Simulation summary

Within r2SCAN meta-GGA, a Ga atom (neighbours O at 1.89, 1.89, 1.91 and 1.93 Å; nearest metal Ga at 3.03 Å; 4.75 Å from the defect) at an O vacancy (charge +1; the missing O was bonded to 2 Ga and 1 Zn; nearest metals Ga at 1.7 Å, Ga at 2.5 Å, Zn at 2.8 Å, Ga at 3.4 Å and Ga at 3.6 Å) in amorphous Ga-Zn oxide (Ga:Zn = 5:1) (remark: not checked against measurements; a learned potential made the glass; it may ionize in a larger cell; this method's Ga and In couplings were 30 to 70% too small in two measured radicals; the isotropic part lacks core polarization; this form is never the stable one in HSE06) is found to have an A_iso(⁶⁹Ga) of 710 MHz, a smallest-magnitude ⁶⁹Ga A-tensor principal value of 685 MHz, a ⁶⁹Ga hyperfine coupling Ayy (intermediate-magnitude principal value) of 688 MHz and a ⁶⁹Ga hyperfine coupling Azz (largest-magnitude principal value) of 757 MHz. Within LAK on r2SCAN geometries, a Ga atom (neighbours O at 1.81, 1.81, 1.86 and 1.92 Å; nearest metal Zn at 2.95 Å; 4.54 Å from the defect) at an O vacancy (charge +1; the missing O was bonded to 2 Ga and 1 Zn; nearest metals Ga at 1.7 Å, Ga at 1.9 Å, Zn at 2.6 Å, Zn at 2.8 Å and Ga at 3.3 Å) in a-Ga-Zn-O (cation ratio Ga:Zn = 1:1) (remark: not checked against measurements; a learned potential made the glass; it may ionize in a larger cell; the isotropic part lacks core polarization; this form is never the stable one in HSE06) is found to have an A_iso(⁶⁹Ga) of 84.0 MHz, a smallest-magnitude ⁶⁹Ga A-tensor principal value of 80.0 MHz, a ⁶⁹Ga hyperfine coupling Ayy (intermediate-magnitude principal value) of 80.0 MHz and a ⁶⁹Ga hyperfine coupling Azz (largest-magnitude principal value) of 92.0 MHz. A Ga atom (neighbours O at 1.80, 1.81 and 1.82 Å; nearest metal Zn at 2.96 Å; 1.92 Å from the defect) at an O vacancy (charge +1; the missing O was bonded to 2 In, 1 Ga and 1 Zn; nearest metals Zn at 1.7 Å, Ga at 1.9 Å, In at 2.3 Å, In at 2.7 Å and Zn at 3.8 Å) in amorphous InGaZnO4 of low density (5.53 g/cm³) was studied in LAK on r2SCAN geometries (remark: not checked against measurements; a learned potential made the glass; the isotropic part lacks core polarization; this form is never the stable one in HSE06), where its A_iso(⁶⁹Ga) equals 123 MHz, its smallest-magnitude ⁶⁹Ga A-tensor principal value equals 93.0 MHz, its ⁶⁹Ga hyperfine coupling Ayy (intermediate-magnitude principal value) equals 95.0 MHz and its ⁶⁹Ga hyperfine coupling Azz (largest-magnitude principal value) equals 182 MHz. A Ga atom (neighbours O at 1.80, 1.87 and 1.92 Å; nearest metal Ga at 2.95 Å; 1.87 Å from the defect) with the most spin in its sphere at an O vacancy (charge +1; the missing O was bonded to 1 In, 1 Ga and 1 Zn; nearest metals Zn at 1.7 Å, Ga at 1.9 Å, In at 2.6 Å, Ga at 3.0 Å and Ga at 3.0 Å) in amorphous 1:3:2 indium-gallium-zinc oxide was studied in HSE06 on r2SCAN geometries (remark: not checked against measurements; a learned potential made the glass; this method's Ga and In couplings were 30 to 70% too small in two measured radicals; the isotropic part lacks core polarization; this form is never the stable one in HSE06), where its A_iso(⁶⁹Ga) equals 1736 MHz, its smallest-magnitude ⁶⁹Ga A-tensor principal value equals 1667 MHz, its ⁶⁹Ga hyperfine coupling Ayy (intermediate-magnitude principal value) equals 1670 MHz and its ⁶⁹Ga hyperfine coupling Azz (largest-magnitude principal value) equals 1871 MHz. Within r2SCAN meta-GGA, a Ga atom (neighbours O at 1.83 and 1.91 Å; H at 1.56 Å; nearest metal Ga at 2.70 Å; 1.12 Å from the defect) at an O vacancy holding one H (charge 0; as H on metal; the missing O was bonded to 3 Ga; nearest metals Ga at 1.1 Å, Ga at 1.8 Å, Ga at 3.0 Å, Ga at 3.5 Å and Ga at 3.7 Å) in Ga2O3 in the amorphous phase (remark: not checked against measurements; a learned potential made the glass; this method's Ga and In couplings were 30 to 70% too small in two measured radicals; the isotropic part lacks core polarization; this form is never the stable one in HSE06) is found to have an A_iso(⁶⁹Ga) of 76.0 MHz, a smallest-magnitude ⁶⁹Ga A-tensor principal value of 1.0 MHz, a ⁶⁹Ga hyperfine coupling Ayy (intermediate-magnitude principal value) of -2.0 MHz and a ⁶⁹Ga hyperfine coupling Azz (largest-magnitude principal value) of 229 MHz. Within r2SCAN meta-GGA, a Ga atom (neighbours O at 1.83, 1.89 and 1.95 Å; nearest metal Ga at 2.91 Å; 1.92 Å from the defect) with the most spin in its sphere at an O vacancy holding one H (charge 0; as H on metal; the missing O was bonded to 2 Ga; nearest metals Ga at 1.6 Å, Ga at 1.9 Å, Ga at 2.6 Å, In at 3.2 Å and Ga at 3.5 Å) in amorphous In-Ga oxide (In:Ga = 1:2) (remark: not checked against measurements; a learned potential made the glass; it may ionize in a larger cell; this method's Ga and In couplings were 30 to 70% too small in two measured radicals; the isotropic part lacks core polarization; this form is never the stable one in HSE06) is found to have an A_iso(⁶⁹Ga) of 3747 MHz, a smallest-magnitude ⁶⁹Ga A-tensor principal value of 3663 MHz, a ⁶⁹Ga hyperfine coupling Ayy (intermediate-magnitude principal value) of 3665 MHz and a ⁶⁹Ga hyperfine coupling Azz (largest-magnitude principal value) of 3912 MHz. A Ga atom (neighbours O at 1.78, 1.87 and 1.89 Å; nearest metal Ga at 2.77 Å; 1.82 Å from the defect) with the most spin in its sphere at an O vacancy (charge +1; the missing O was bonded to 2 Ga and 2 Zn; nearest metals Ga at 1.8 Å, Ga at 2.0 Å, Zn at 2.5 Å, Zn at 2.5 Å and Zn at 2.8 Å) in amorphous Ga-Zn oxide (Ga:Zn = 2:1) was studied in HSE06 on r2SCAN geometries (remark: not checked against measurements; a learned potential made the glass; this method's Ga and In couplings were 30 to 70% too small in two measured radicals; the isotropic part lacks core polarization; this form is never the stable one in HSE06), where its A_iso(⁶⁹Ga) equals 1141 MHz, its smallest-magnitude ⁶⁹Ga A-tensor principal value equals 1090 MHz, its ⁶⁹Ga hyperfine coupling Ayy (intermediate-magnitude principal value) equals 1091 MHz and its ⁶⁹Ga hyperfine coupling Azz (largest-magnitude principal value) equals 1240 MHz. Within LAK on r2SCAN geometries, a Ga atom (neighbours O at 1.88, 1.89, 1.93 and 1.94 Å; H at 1.96 Å; nearest metal Ga at 2.93 Å; 1.96 Å from the defect) at an O vacancy holding two H (charge +1; as H2; the missing O was bonded to 3 Ga; nearest metals Ga at 2.2 Å, Ga at 2.2 Å, Ga at 2.5 Å, In at 3.5 Å and Ga at 3.7 Å) in amorphous In-Ga oxide (In:Ga = 1:5) (remark: not checked against measurements; a learned potential made the glass; it may ionize in a larger cell; the isotropic part lacks core polarization; this form is never the stable one in HSE06) is found to have an A_iso(⁶⁹Ga) of 918 MHz, a smallest-magnitude ⁶⁹Ga A-tensor principal value of 878 MHz, a ⁶⁹Ga hyperfine coupling Ayy (intermediate-magnitude principal value) of 880 MHz and a ⁶⁹Ga hyperfine coupling Azz (largest-magnitude principal value) of 995 MHz. A Ga atom (neighbours O at 1.83, 1.84 and 1.88 Å; nearest metal Ga at 3.16 Å; 1.89 Å from the defect) with the most spin in its sphere at an O vacancy (charge +1; the missing O was bonded to 2 In, 1 Ga and 1 Zn; nearest metals Ga at 1.9 Å, In at 2.4 Å, In at 2.5 Å, Zn at 2.5 Å and In at 3.6 Å) in amorphous 3:1:1 indium-gallium-zinc oxide was studied in HSE06 on r2SCAN geometries (remark: not checked against measurements; a learned potential made the glass; it may ionize in a larger cell; this method's Ga and In couplings were 30 to 70% too small in two measured radicals; the isotropic part lacks core polarization; this form is never the stable one in HSE06), where its A_iso(⁶⁹Ga) equals 1562 MHz, its smallest-magnitude ⁶⁹Ga A-tensor principal value equals 1511 MHz, its ⁶⁹Ga hyperfine coupling Ayy (intermediate-magnitude principal value) equals 1514 MHz and its ⁶⁹Ga hyperfine coupling Azz (largest-magnitude principal value) equals 1661 MHz.